Computed values

[one-shot HSE06 on r²SCAN+rVV10 orbitals and geometries] free-standing 6-cation-layer film of BCT-GaN (P42/mnm) with (100) faces, 4 H2O adsorbed per side per 35 Å², (2×1) surface unit cell, indices of the 5.5 × 5.5 × 3.2 Å bulk cell (remark: not checked against measurements): excess energy over bulk wurtzite (space group P63mc) and isolated H2O at 0 K = -98.3 meV per cation, ΔE_parent−wz with bulk wurtzite (P63mc) as reference = 104.0 meV per cation
[r2SCAN] Rh atom inserted into amorphous TiSi2O6, q = 0, ensemble mean over amorphous models, lowest-energy site in each (remark: this method missed its lab check; a learned potential made the glass): NN distance around Rh = 2.06 angstrom
[harmonic transition-state theory on optB88-vdW//rev-vdW-DF2] Br atom transfer from adsorbed MoO2Br2 to the Si-terminated Mo5Si3(110) surface, leaving MoO2Br* (remark: the same calculation in rev-vdW-DF2 missed its lab check on barriers; the barrier may be too low, as DFT didn't follow the whole path; it probably has a faster way to split): log10 of the forward rate coefficient in s⁻¹ at 200 °C = 9.2, log10 of the forward rate coefficient in s⁻¹ at 300 °C = 10.0, log10 of the forward rate coefficient in s⁻¹ at 400 °C = 10.5, log10 of the reverse rate constant in s⁻¹ at 300 °C, per site at unit coverages = 2.4, reactive sticking coefficient at 300 °C (log10) = 0.0
[DD-r²SCAN] zinc-blende GaAs (space group F-43m), Mo on Ga's site, in its lowest form at each charge (remark: the spin is unsure): relaxation volume in charge state 0 = 3.1 Å^3, minimum dE_f/dε over defect orientations for biaxial tensile strain in the (001) plane, charge state 0 = -24 meV/%, max. slope of formation energy vs. (001) biaxial tensile strain across orientational variants of the defect, charge 0 = -1 meV/%, minimum ∂E_form/∂ε over orientations, uniaxial tension along [110] with lateral relaxation, charge state 0 = -12 meV/%, strain derivative of the defect formation energy for uniaxial stress along [110] (tensile strain positive), charge state 0, maximum over defect orientations = -1 meV/%
[HSE06] interstitial N near the interface of SiO2 on Si3N4, 1.2 Å into the amorphous SiO2 from interface 1, bonded to 1 N at charge +3, bonded to 3 Si at charge -3 (remark: one site in one model; the defect moves or rebonds away from this site): spin-only total magnetic moment of the supercell, charge state 0 = 1 μB, nearest-neighbour distance of the N atom (N–Si), q = 0 = 1.714 angstrom, IAO charge of the N atom, charge state 0 = -1.15 e, maximum Hirshfeld spin moment on a single atom (N), charge state 0 = 0.48 μB
[r²SCAN with semicore states] amorphous oxide of In and Ga in the atomic ratio 1:2, O atom (bonded to 3 Ga at 1.86 to 1.95 Å), pristine, quenched model 4 (remark: such values missed their lab check; a learned potential made the glass): ¹⁷O quadrupole coupling C_Q (eQV_zz/h) = 3.90 MHz
[HSE06] interstitial O in amorphous In-Zn oxide (In:Zn = 1:1), at a site where it rests at charge 0 as a peroxide ion, with O bonded to In at 2.19 Å, In at 2.23 Å, In at 2.30 Å, and O bonded to Zn at 1.99 Å, In at 2.27 Å (remark: a learned potential made the glass; not checked against measurements, and a related check on crystals missed; a single hole may be bound too weakly; one site in one model; includes a lasting rearrangement of the glass): effective correlation energy U_eff = -0.93 eV
[r2SCAN] cubic AlRu (space group #221), H-O interstitial pair, CsCl-structured host, 108-site supercell, separation 3.76 Å, disjoint first-neighbour shells, local environment of H: 2 Ru, 2 Al and of O: 2 Al, 2 Ru: change in relaxation volume upon pair formation = 0.0 Å^3, max. displacement of a matrix atom = 0.32 angstrom, q_Bader(H) = -0.53 e, shortest hydrogen-ruthenium distance = 1.65 angstrom, q_Bader(O) = -1.42 e, shortest oxygen-aluminum distance = 1.81 angstrom
[DD-RSH-CAM] tetragonal ordered Ga0.5Al0.5Sb (space group #115), Sr-on-Al substitution, alloy with ordered site occupancies (remark: spin-orbit coupling matters here, and is left out; may be too deep; this method missed its lab check): (0/-) level relative to the valence band maximum = 0.23 eV, (0/-) level's depth below the conduction band minimum = 0.94 eV
[PBEsol on HSE06 geometries] hexagonal La2O3, O-Y pair (O_i–Y_La), charge -1, spin 1/2, about Cs symmetry, nucleus: La with 7 O at 2.28 to 2.77 Å, 4.65 Å from the atom with the most spin (remark: this charge is never the stable one; the isotropic part lacks core polarization): A_iso(¹³⁹La) = 20.1 MHz, anisotropic ¹³⁹La hyperfine coupling constant b (A∥ = a + 2b) = 2.40 MHz
[PBEsol on r²SCAN+rVV10 geometries] a shorted capacitor of polar (Pca21) Hf0.5Zr0.5O2 (001) between Ti-ended TiN(111) electrodes, 8 cation planes thick, ordered alloy, rock-salt TiN strained to fit the film, abrupt single-domain model, polarization counted from cubic fluorite, with 1/2 O removed for each outermost cation at its top interface, at the top electrode (remark: the same calculation in r2SCAN+rVV10 missed its lab check; includes any change in the interface's bonding): change in the interfacial barrier E_C − E_F on ferroelectric switching (P away from minus toward the electrode) = 0.59 eV
[HSE06] monoclinic HfO2, Pb-on-Hf substitution, charge -1, spin 1/2, about C1 symmetry, nucleus: O with 3 Hf at 2.08 to 2.21 Å and 1 Pb at 2.40 Å, 2.4 Å from the atom with the most spin (remark: this charge is never the stable one): p-orbital spin population in the atom's PAW sphere = 0.042 electrons
[PBEsol on HSE06 geometries] ordered Hf0.5Zr0.5O2 (space group #7), Y-W pair (Y_Zr–W_Hf), polar orthorhombic phase, Hf and Zr in alternate (001) planes, charge -1, spin 1, about C1 symmetry, nucleus: O with 1 W at 2.08 Å, 2 Zr at 2.14 to 2.25 Å and 1 Hf at 2.26 Å, 2.08 Å from the atom with the most spin: isotropic hyperfine parameter a for ¹⁷O = 1.13 MHz, anisotropic ¹⁷O hyperfine coupling constant b (A∥ = a + 2b) = 2.53 MHz, ¹⁷O NQCC = -2.57 MHz, integrated spin magnetization in the atom's Voronoi volume = 0.069 electrons
[HSE06] an O vacancy in amorphous In-Sn-Zn oxide (In:Sn:Zn = 1:1:1) (remark: a learned potential made the glass; not checked against measurements; the RPA puts such levels lower in energy; leaves out sites that trap nothing; some of its traps are shallow in r2SCAN, and may ionise in a larger cell): site-to-site standard deviation of the +2/0 thermodynamic transition level = 0.42 eV, σ[ε(+2/0)] over sites, any downhill hops included for each charge state = 0.34 eV, inter-site standard deviation of the ε(+2/0) transition level, same-site charge states = 0.33 eV
[HSE06] Si, Te-In pair (Te_Si–In_Si), total magnetization (μB): 0 for q = +1, 1 for q = 0 (remark: depends on the cell's size): ΔQ (+1/0) = 1.22 amu^½ Å, max. atomic displacement, +1/0 = 0.07 angstrom
[r2SCAN] diamond-cubic Ge (space group Fd-3m), As on Ge's site next to interstitial O, at the measured lattice, charge +1, C1 symmetry: average distance between the defect O and its 2 neighbouring Ge atoms in a supercell of 64 lattice sites sampled at a single k-point = 1.774 angstrom, total spin moment m_spin = 0 μB